{"formula": "In₃P₂Sb", "sg": "Cm", "case": "Ga_In defect (site 1 of 6), 1 out of 18", "xc": "MS0", "remark": "doubtful: it includes the strain energy of another functional's geometry", "substitutional energy [eV]": 0.06}
{"formula": "Zr4AsN2S", "sg": "P-6m2", "xc": "vdW-DF2", "calculated bandgap [eV]": 0.00}
{"formula": "Cu₂NiRh", "sg": "R3̄m", "xc": "PBEsol", "E_f [eV atom⁻¹]": 0.08}
{"formula": "W5Ge4Si6", "sg": "I4mm", "xc": "PBEsol", "compression modulus [GPa]": 215}
{"formula": "S₄Se₄Sn₃W", "sg": "R3m", "case": "V_S× defect (next to 3 Sn), 48-atom cell, μi = μi(pure element)", "xc": "r²SCAN", "formation energy E_f [eV]": -0.12}
{"formula": "Cu₄Ga₄Sr", "sg": "I4/m", "case": "(101) surface plane, thickness t = 7.9 Å", "xc": "BLYP", "DOS near EF (about ±0.2 eV) [states/eV per atom]": 0.417}
{"formula": "CaCl₂O₄", "sg": "Ccce", "case": "isolated sheet, 2-layer slab", "xc": "LDA", "hole effective mass (harmonic mean over directions) [m_e]": 3.714}
{"formula": "Cu₄Pt₇", "sg": "P1̄", "case": "(010) surface plane, thickness t = 4.6 Å", "xc": "r²SCAN", "electron work function [eV]": 5.37}
{"formula": "gold", "case": "Ag_Au defect, 12.5% Ag-doped", "xc": "WC", "DOS near EF (about ±0.4 eV) [states/eV per atom]": 0.314}
{"formula": "C₆Cs₂FeN₆Ni", "sg": "Fm3̄m", "case": "V_N× defect, cell size N_atoms = 32", "xc": "PBEsol", "calculated widest band gap in the vicinity of the Fermi level [eV]": 0.585, "calculated E_gap (HOMO-LUMO) [eV]": 0.000}
{"formula": "AlGa₃In₃P₇", "sg": "R3m", "case": "Cd_In defect (site 3 of 3), 1 out of 9", "xc": "r²SCAN+D4", "substitutional energy [eV]": 1.15}
{"formula": "Pt₆Rh₂Ru", "sg": "C2/m", "xc": "r²SCAN", "length of lattice vector a [Å]": 8.707, "cell parameter along the b axis [Å]": 3.893, "lattice constant c [Å]": 8.247}
{"formula": "PdPt₂Si₄", "sg": "R3̄m", "xc": "MACE-MPA-0 (machine-learned potential)", "remark": "without LO-TO splitting", "ω_max(Γ) [1/cm]": 343}
{"formula": "In₈S₃Se₂Te₃", "sg": "Cm", "case": "V_Te× defect (site 1 of 3), cell size N_atoms = 48", "xc": "optB88-vdW", "DOS near EF (about ±0.4 eV) [states/eV per atom]": 0.323}
{"formula": "NiPd₄", "case": "(001) surface slab, ≈9-Å-thick layer, film plane {100} in the underlying cubic frame", "xc": "PBEsol+SOC", "total magnetic moment per atom [Bohr magnetons per atom]": 0.37}
{"formula": "Pd4Cu3Al2", "sg": "P-3m1", "xc": "r²SCAN+SOC", "calculated bandgap [eV]": 0.00}
{"formula": "Al₄CoPt₂", "sg": "R3̄m", "case": "(0001) surface plane, thickness t = 6.8 Å", "xc": "LDA", "electron work function [eV]": 4.57}
{"formula": "Nb5Mo4", "sg": "I4/mmm", "case": "(110) surface, 20.4 Å film", "xc": "HSEsol", "calculated bandgap [eV]": 0.00}
{"formula": "Ca₅InSi₂", "sg": "Fmmm", "xc": "MS-B86bl", "DOS near EF (about ±0.4 eV) [states/eV per atom]": 0.562}
{"formula": "AlGaNP", "sg": "Pmc2₁", "case": "(110) surface plane, thickness t = 9.1 Å", "xc": "HSE06", "ionisation energy [eV]": 5.81}
{"formula": "AgCuGeHgSe₄", "sg": "I4̄", "case": "In_Hg defect, 1 out of 4", "xc": "r²SCAN+rVV10+SOC", "remark": "doubtful: it includes the strain energy of another functional's geometry", "substitutional energy [eV]": -0.34}
{"formula": "TaW2MoP4", "sg": "P-6m2", "xc": "r²SCAN", "V/N [A^3/atom]": 14.8}
{"formula": "antifluorite magnesium germanide", "sg": "Fm3̄m", "xc": "HSE06", "remark": "doubtful: the k-mesh, or the interpolation on it, may be too coarse", "calculated widest band gap in the vicinity of the Fermi level [eV]": 0.538, "calculated E_gap (HOMO-LUMO) [eV]": 0.538, "observed": "band gap = 0.54 eV (antifluorite, 298 K, indirect)"}
{"formula": "Ag₂BaCuF₈", "sg": "I4̄", "case": "Cuᵢ× defect, 24-atom cell, μi = μi(pure element)", "xc": "r²SCAN+rVV10", "remark": "doubtful: it includes the strain energy of another functional's geometry", "formation energy E_f [eV]": -2.06}
{"formula": "Bi₂Ca₂CsRb", "sg": "P4mm", "xc": "LDA", "V/N [A^3/atom]": 40.6}
{"formula": "S₇Sn₄Te", "sg": "Pm", "case": "In_Sn defect (site 2 of 4), 12.5% In-doped", "xc": "rVV10", "remark": "doubtful: the average over energy may be far from the value at the Fermi level itself, and can even change the other way", "DOS near EF (about ±0.4 eV) [states/eV per atom]": 0.394}
{"formula": "AuLaSn", "sg": "P6₃mc", "case": "(112̄0) surface plane, thickness t = 9.5 Å", "xc": "HSE06", "calculated bandgap [eV]": 0.00}
{"formula": "MoSiTi", "sg": "Pnma", "xc": "PBEsol+DMFT", "maximum long-time d-shell magnetic moment in the paramagnetic phase [μB]": 0.066, "largest instantaneous d-electron local moment [μB]": 1.726, "QP mass enhancement": 1.130}
{"formula": "zinc oxide", "sg": "I4cm", "case": "(110) surface plane, thickness t = 13.5 Å", "xc": "HSE06", "calculated bandgap [eV]": 2.87, "observed": "bulk ZnO (P63mc): band gap = 3.2 eV (bulk)"}
{"formula": "TaMnNi5Rh", "sg": "Pmmm", "xc": "PBEsol+SOC", "remark": "doubtful: it includes the strain energy of another functional's geometry", "mixing energy relative to TaMnRh₆ and TaMnNi₆ in the P4/mmm structure [meV per atom]": 4.826}
{"formula": "BrIS₂Sc₂", "case": "isolated sheet", "xc": "r²SCAN+D3(BJ)", "remark": "doubtful", "ionisation energy [eV]": 6.50}
{"formula": "MoPt4", "sg": "I4/m", "case": "(100) surface, 15.5 Å film", "xc": "PET-OMat-S (machine-learned potential)", "E_surf [J m⁻²]": 2.40}